Calculations on (0001)-oriented wurtzite AlN between shorted (110)-oriented molybdenum electrodes (8 cation planes thick, bcc Mo strained to fit the film, abrupt single-domain model, polarized from bottom to top, with one N moved from the film's outermost layer into the electrode at the top interface, one per 42 Å², neutral cell) with r2SCAN+rVV10 (remark: not checked against measurements; includes a slide or shear of the stack) yield an energy change on moving that nitrogen atom into the electrode of 2.96 eV. Calculations on an O atom (bonded to 3 Ga; 3.57 Å from the defect) at an O vacancy (charge +2; the missing O was bonded to 3 Ga; nearest metals Ga at 2.0 Å, Ga at 2.2 Å, Ga at 2.2 Å, Ga at 3.1 Å and Ga at 3.6 Å) in amorphous Ga-Zn oxide (Ga:Zn = 5:1) with LAK on r2SCAN geometries (remark: such values missed their lab check; a learned potential made the glass) yield a nuclear quadrupole coupling constant C_Q of ¹⁷O of 5.46 MHz.